DFT results

Crystal; Case; Method; Remark; Result
hydroxylated monoclinic HfO₂(1̄11) surface (2.3 terminal OH/nm², 2.3 bridging OH/nm²); "N atom (in C7H12NOZr; bonded to 2 C and Zr, and to Hf of the surface) of the adsorbed product of the step O-Zr(C5H5)(NMe2)2* + H2O → O-Zr(C5H5)(NMe2)(OH)* + HNMe2 (earlier: ZrCp(NMe2)3 binds at O-H and loses NMe2 as HNMe2), adsorbed at a surface density of 0.76 × 10¹⁴ per cm²"; HSE06 ΔSCF on r²SCAN+rVV10 geometries; "its lab check passed, but had no case like this; the product may have lower forms"; core-level N 1s binding energy (from the vacuum level of the adsorbate-free surface, calibrated to one measured line) 403.17 eV
hydroxylated (1̄11) surface of monoclinic ZrO₂ with 4.5 bridging OH groups per nm²; N atom (bonded to 2 C and Si) of intact adsorbed SiH3(NiPr2), adsorbed at a surface density of 0.75 × 10¹⁴ per cm²; PBEsol ΔSCF on r²SCAN+rVV10 geometries; "its lab check passed, but had no case like this; a bond of the surface opens"; core-level N 1s binding energy (from the vacuum level of the adsorbate-free surface, calibrated to one measured line) 402.12 eV
clean β-Si₃N₄(101̄0) surface; "surface N atom (bonded to 3 Si; 2.1 Å below the adsorbate-free surface's top heavy atom) beside intact adsorbed acetic acid, adsorbed at a surface density of 0.76 × 10¹⁴ per cm²"; r²SCAN ΔSCF on r²SCAN+rVV10 geometries; "its lab check passed, but had no case like this; at best metastable, as a reacted form is lower; a bond of the surface opens"; "core-level N 1s binding energy (from the vacuum level of the adsorbate-free surface, calibrated to one measured line) 403.03 eV; core-level N 1s binding-energy shift (relative to the substrate's own line) -0.48 eV; initial-state part of the N 1s shift (relative to the substrate's own line) -0.61 eV; final-state (screening) part of the N 1s shift (relative to the substrate's own line) 0.13 eV"